Computed values

BiAlScLiO6 (R3) | HSE | calculated energy gap 2.77 eV